First-principles data

Formula & Symmetry & Method & Result \\
\hline
tetragonal Ti$_{2}$In$_{5}$ & P4/mbm & r2SCAN & avg. Bader charge (Ti) 1.03 e; avg. Bader charge (In) -0.41 e \\
tetragonal La$_{6}$AgGa & I4/mmm & r2SCAN & avg. Bader charge (La) 0.48 e; avg. Bader charge (Ag) -1.36 e; avg. Bader charge (Ga) -1.52 e \\
hexagonal Zr$_{6}$RuSe$_{2}$ & P$\bar{6}$2m & r2SCAN & avg. Bader charge (Zr) 0.93 e; avg. Bader charge (Ru) -2.32 e; avg. Bader charge (Se) -1.62 e \\
rhombohedral Rb$_{4}$CdF$_{6}$ & R$\bar{3}$c & r2SCAN & avg. Bader charge (Rb) 0.89 e; avg. Bader charge (Cd) 1.43 e; avg. Bader charge (F) -0.84 e \\
monoclinic TlFe$_{2}$Cl$_{8}$ & C2/m & r2SCAN+U+rVV10 & avg. Bader charge (Tl) 1.10 e; avg. Bader charge (Fe) 1.59 e; avg. Bader charge (Cl) -0.53 e \\
CaBiO3 & R3 & r2SCAN & avg. Bader charge (Ca) 1.60 e; avg. Bader charge (Bi) 2.23 e; avg. Bader charge (O) -1.28 e \\
MgNi2O4 & I41/a & r2SCAN+U & avg. Bader charge (Mg) 1.75 e; avg. Bader charge (Ni) 1.47 e; avg. Bader charge (O) -1.17 e \\
monoclinic La$_{6}$Sb$_{5}$S & C2/m & r2SCAN+rVV10 & avg. Bader charge (La) 1.60 e; avg. Bader charge (Sb) -1.63 e; avg. Bader charge (S) -1.46 e \\